Calculated properties

According to DFT-HSE06, scandium incorporated on the lanthanum sublattice in hexagonal lanthana (space group P-3m1) (charge +1, spin 1/2, about Cs symmetry, nucleus: La with 7 O at 2.33 to 2.71 Å, 5.25 Å from the atom with the most spin, mean of 2 alike) has an integrated spin magnetization in the atom's Voronoi volume of 0.000 electrons.

According to HSE06 on r2SCAN geometries, B-substituted diamond (Fd-3m, B/(B+C) = 3.12%, B content 5.5×10²¹ cm⁻³) (periodic dopants in charge state q = 0, undoped lattice parameters from r2SCAN, w/o SOC) (remark: not checked against measurements) has an E_VBM − EF (pristine host, rigid bands, equal hole concentration) of 0.831 eV and a g(EF) of the undoped host in the rigid-band model at equal hole concentration of 1.1e+22 per eV per cm³.

According to binary-encounter-Bethe (BEB) theory on Hartree-Fock orbitals with an ωB97M-V threshold, gaseous Zr(OMe)4(SMe2) (name: (dimethyl sulfide)tetramethoxozirconium) (remark: not checked against measurements) has a total electron-impact ionization cross section at 70 eV of 30.1 Å², a total electron-impact ionization cross section at 100 eV of 29.9 Å², a total electron-impact ionization cross section at 200 eV of 24.4 Å², a total electron-impact ionization cross section at 500 eV of 14.6 Å² and a total electron-impact ionization cross section at 1000 eV of 8.92 Å².

According to rev-vdW-DF2, CH2CCHCC adsorbed on Al/Cu-terminated η2-CuAl(001) (axes b < c < a) has a net Bader charge of the adsorbate of -2.36 e, a work function shift on adsorption at 1 adsorbate per 1.23 nm² of 0.22 eV and a highest adsorbate normal-mode frequency (harmonic approximation) of 2999 1/cm.

At the rev-vdW-DF2 level, the dissociation of adsorbed RuO4 into adsorbed RuO3 and O on the H-covered, Al-terminated RuAl(100) surface (16.7 H nm⁻²) (supercell area of 1.07 nm²) (remark: the saddle has no imaginary mode on a rigid slab; the surface itself rearranges; the layer rearranges into a higher form than its reference, and a lower one may exist) shows a TS Ru···O distance (bond cleavage) of 2.76 Å, a Bader charge on the adsorbate in the transition state (net) of -5.48 e and a change in forward activation energy on including zero-point energy of -0.03 eV.

According to DFT-HSE06, an O vacancy near the interface of amorphous Y2O3 on amorphous SiO2 (4.3 Å into the amorphous SiO2 from interface 1, at a site bonded to 2 Si) (remark: one site in one model; shallow levels aren't counted) has a stable charge state at the VBM of amorphous Y2O3 of 2 e and a stable charge q with the Fermi energy at the amorphous Y2O3 conduction-band edge of 0.00 e.

According to TASK, an Al vacancy near the interface of pseudomorphic Al0.25Ga0.75N on GaN(0001) (d = 3.5 Å into Al0.25Ga0.75N from interface 2, (000-1) N-face of GaN abutting Al0.25Ga0.75N, NN: 4 N) (remark: one site in one model; the defect moves or rebonds away from this site; a broken-symmetry spin state; the same calculation in HSE06 missed its lab check) has an effective electron correlation energy, U_eff, of the defect in charge state +2 of -0.92 eV and an effective electron correlation energy, U_eff, of the defect in charge state +1 of 0.33 eV.

At the HISS level, an oxygen vacancy near the a-Al2O3/β-Ga2O3(-201) interface (3.1 Å into the amorphous Al2O3 from interface 1, at a site bonded to 3 Al, Fermi level at the VBM of β-Ga2O3, against O2 molecules) (remark: one site in one model; a lower structure may be missing; not checked against measurements) shows a formation energy for a defect charge of +2 of -3.99 eV.

According to DFT-r2SCAN, C on O's site next to C on O's site in HfZrO4 (space group Pc) (polar orthorhombic phase, Hf and Zr in alternate (001) planes, charge +4, at a 4-fold site of O, C1 symmetry, local vibrational mode: the 2nd highest of 4) (remark: the structure may be metastable in r2SCAN) has a mode kinetic energy fraction on the second of the defect's two C atoms of 0.72, a squared amplitude of the normalised mass-weighted eigenvector on one O atom at a distance of 1.36 Å from the defect C of 0.12, a squared amplitude of the normalised mass-weighted eigenvector on one O atom at a distance of 1.37 Å from the defect C of 0.10 and a proportion of the vibrational mode's kinetic energy carried by one atom of the defect's carbon pair of 0.03.

At the DD-r2SCAN level, W on Hf's site next to a vacancy of O in monoclinic HfO2 (space group P21/c) (on the O site with 4 Hf neighbours at a mean 2.20 Å, net spin 2 μB at charge +2 and 1 μB at charge +1, in a metastable form at charge +2) (remark: such values missed their lab check) shows a full width at half maximum of the emission band at 0 K for electron capture at charge +2 of 0.48 eV.

According to r2SCAN+rVV10, the etch step (*N)(*O)2Si(NH2) + HF(g) + H2O(g) → (*N)(*O)SiF(NH2) + *OH + H2O(g) (HF breaking the Si-O back bond, with H2O as the proton's relay) on amorphous Si2N2O surface with 1.7 NH2/nm², 3.4 OH/nm² and 3.4 NH/nm² (cleavage of the 1.63 Å bond of the Si initially coordinated by O at 1.63 and 1.64 Å and N at 1.71 and 1.72 Å, cell area 1.18 nm²) (remark: not checked against measurements; its edge-sharing tetrahedra may be unusually reactive; one patch of a glass that a learned potential made; one site of one small amorphous model; the surface is metastable, as it has a lower form) has a ΣE(isolated products) − ΣE(isolated reactants) of -0.34 eV and a ΔE_rxn from isolated reactants to adsorbed products (before desorption) of -1.30 eV.

At the r2SCAN+rVV10 level, a slab model of the orthorhombic Pca21 ZrO2 (001) surface (free-standing, 6 cation layers) (polar axis c, each 1 by 2 cell of 53 Å² takes up 2 OH⁻ on the positive face and as many H⁺ on the negative, and has 1 O vacancy plus mid-film doping with 2 Nd for Zr) (remark: not checked against measurements; sensitive to the arrangement of H; the k-mesh can miss a band edge; 4f levels left out) shows an ionisation energy of the positively polarised face of 6.49 eV, an IP (P⁻ surface) of 7.01 eV, an electron affinity (EA) on the face with positive polarisation charge of 2.54 eV, an electron affinity of the negative polar surface of 3.07 eV and a calculated E_gap (counting any surface states) of 4.0 eV.

According to PBE0-D3(BJ)/SMD//B3LYP-D4, the aqueous SiH(SiH3)F-H + OH⁻ reaction (Si-H cleavage, Si cluster model) (plus 3 explicit H2O, etchant conc. 1 M, proceeding associatively on a path other than the lowest found) (remark: this method missed its lab check; rough, as a constrained structure stands in for a saddle) has an effective activation Gibbs energy at 25 °C (maximum rise above the lowest preceding minimum, reactants included) of 40.9 kJ mol⁻¹.

At the DFT-r2SCAN level, lithium incorporated on the rhodium sublattice in rhodium aluminide (space group Pm-3m) shows a Bader charge on Li of 0.82 e, a local magnetic moment on Li of 0 μ_B, a relaxation volume of 0.3 Å³, a shortest Li-Al interatomic distance of 2.57 Å and a shortest Li-Rh interatomic distance of 2.98 Å.

According to BEEF-vdW on rev-vdW-DF2 geometries, an ordered monolayer of the amine C12H27N (R-NH2 → RNH2*, R = dodecyl) on bare (111)-oriented aluminum surface (molecular coverage 3.63 nm⁻², 1 per periodic cell) (remark: not checked against measurements; a thicker slab binds a little more weakly) has a SAM formation energy per molecule vs the unfunctionalized surface and gas-phase precursor (negative if exothermic) of -1.31 eV.

According to RPBE//r2SCAN+rVV10, the reaction Ga(NH2)2* + F* + NH3(g) → Ga(NH2)3* + HF(g) at a top Ga atom (originally bonded to 3 F and 2 O) on β-Ga2O3(010) slab with a fluorinated surface holding 11.6 F per nm² (1.37 nm² supercell) (remark: not checked against measurements; a state may be metastable; the surface is metastable, as it has a lower form) has a ligand-uptake reaction energy of 0.75 eV.